First-principles data

LaAgZn₂Al in Imm2, orthorhombic / GGA-PBEsol / density of states within about 0.2 eV of the Fermi energy: 0.686 states/eV per atom / isotropic shear modulus μ (Hill approximation): 26.82 GPa / isotropic Young's modulus in the Voigt–Reuss–Hill (VRH) scheme: 72.44 GPa / Drude ħω_p (rms average over x, y and z): 4.625 eV / orientationally averaged ρλ figure of merit: 12.39 10⁻¹⁶ Ω m² / Hill-averaged Poisson ratio: 0.350
AgSn₂ in Fm-3m, cubic, biaxial ε∥ = -1.6%, (111) plane / MS-B86bl / density of states within about 0.2 eV of the Fermi energy: 0.469 states/eV per atom / avg. in-plane stress (+ = tension): 0.178 GPa
InS in Fm-3m, cubic / HSE06+D3(BJ) / density of states within about 0.2 eV of the Fermi energy: 0.418 states/eV per atom / ⟨vF⟩: 8.913 10⁵ m/s
CaSrAgGa in F-43m / MS2 / density of states within about 0.2 eV of the Fermi energy: 0.720 states/eV per atom / ⟨vF⟩: 5.544 10⁵ m/s
In₄N₃As in Pm, monoclinic, cell parameters taken from In₄N₃P / HSE / density of states within about 0.2 eV of the Fermi energy: 0.055 states/eV per atom
MoPtAl2 in P4/mmm, -1% biaxial strain in the (001) plane / r²SCAN / density of states within about 0.2 eV of the Fermi energy: 0.715 states/eV per atom / ⟨vF⟩: 3.006 10⁵ m/s / total energy per atom referenced to zero strain: 0.963 meV/atom / avg. in-plane stress (+ = tension): -0.934 GPa
Hf₂TiCN₂ in I4/mmm, tetragonal / DFT-LDA / density of states within about 0.2 eV of the Fermi energy: 0.275 states/eV per atom
C15 TaV2 in Fd-3m, -2% uniaxial strain along [110] / GGA-PBEsol / density of states within about 0.2 eV of the Fermi energy: 1.427 states/eV per atom / total energy per atom referenced to zero strain: 1.453 meV/atom / σ (uniaxial, tension positive): -2.113 GPa
MoSi2-type Ti₂Pd in I4/mmm, tetragonal, biaxial ε∥ = -4.5%, (100) plane / DFT-LDA / density of states within about 0.2 eV of the Fermi energy: 0.812 states/eV per atom / ⟨vF⟩: 3.464 10⁵ m/s / total energy per atom referenced to zero strain: 39.91 meV/atom / avg. in-plane stress (+ = tension): -7.165 GPa
Cu2SnS3 in Imm2, +2% biaxial strain in the (001) plane / rSCAN / density of states within about 0.2 eV of the Fermi energy: 0.052 states/eV per atom
ZrRuSe in F-43m, on the lattice of ZrRuTe / WC / density of states within about 0.2 eV of the Fermi energy: 0.298 states/eV per atom / ⟨vF⟩: 2.510 10⁵ m/s
AlZr₂Ti in P4/mmm, tetragonal, cell parameters taken from MgZr₂Ti / WC / density of states within about 0.2 eV of the Fermi energy: 1.213 states/eV per atom / ⟨vF⟩: 2.606 10⁵ m/s
Gd₃ScO in Pm-3m, cubic, biaxial ε∥ = +1.2%, (001) plane / PBEsol+SOC (remark: not the ground state) / density of states within about 0.2 eV of the Fermi energy: 1.091 states/eV per atom / largest atomic spin magnetic moment: 6.821 Bohr magnetons / largest orbital moment magnitude on any atom: 0.054 Bohr magnetons
ScZrZn₆ in P-6m2, hexagonal, cell parameters taken from YZrZn₆ / AM05 / density of states within about 0.2 eV of the Fermi energy: 0.461 states/eV per atom
CoCuIn₃ in P3m1, trigonal / SCAN / density of states within about 0.2 eV of the Fermi energy: 0.347 states/eV per atom
MoPAs in Cmc2₁, orthorhombic / r²SCAN / density of states within about 0.2 eV of the Fermi energy: 0.162 states/eV per atom
TiMoSi4 in C2/m / HSE / density of states within about 0.2 eV of the Fermi energy: 0.249 states/eV per atom
Lu₃AlC in Pm-3m, cubic, cell parameters taken from Sc₃AlC / r²SCAN / density of states within about 0.2 eV of the Fermi energy: 0.158 states/eV per atom
TaWSe₃Te in P3m1, trigonal, biaxial ε∥ = +3%, (0001) plane / rev-vdW-DF2 / density of states within about 0.2 eV of the Fermi energy: 0.503 states/eV per atom / total energy per atom referenced to zero strain: 22.51 meV/atom / avg. in-plane stress (+ = tension): 5.143 GPa
Cu₇Si in Fm-3m, cubic / r²SCAN+rVV10 / density of states within about 0.2 eV of the Fermi energy: 0.256 states/eV per atom
NiTi martensite, +2% [100] uniaxial strain / r²SCAN / density of states within about 0.2 eV of the Fermi energy: 0.564 states/eV per atom / ⟨vF⟩: 2.709 10⁵ m/s
Ta₄FeCo in I422, tetragonal, under +4.5% shear between [110] and [001] / r²SCAN / density of states within about 0.2 eV of the Fermi energy: 0.930 states/eV per atom / total energy per atom referenced to zero strain: 6.410 meV/atom / σ_shear: 3.012 GPa
Co₂Al₃ in P-3m1, trigonal / optB88-vdW / density of states within about 0.2 eV of the Fermi energy: 0.799 states/eV per atom / isotropic shear modulus μ (Hill approximation): 77.50 GPa / isotropic Young's modulus in the Voigt–Reuss–Hill (VRH) scheme: 196.3 GPa / elastic stiffness coefficient c11: 239.9 GPa / elastic stiffness coefficient c12: 99.10 GPa / elastic stiffness coefficient c13: 73.87 GPa
Zr₂Co₃Al in R-3m, rhombohedral / HSE / density of states within about 0.2 eV of the Fermi energy: 0.441 states/eV per atom / isotropic shear modulus μ (Hill approximation): 73.15 GPa / isotropic Young's modulus in the Voigt–Reuss–Hill (VRH) scheme: 190.9 GPa / elastic stiffness coefficient c11: 286.6 GPa / elastic stiffness coefficient c12: 55.34 GPa / elastic stiffness coefficient c13: 118.8 GPa